Simulation summary

## Nb2SnSiAs2 (P-4m2, #115), SL with (m, n) = (1, 1)
r2SCAN results
density of states within about 0.4 eV of the Fermi level: 0.267 states/eV per atom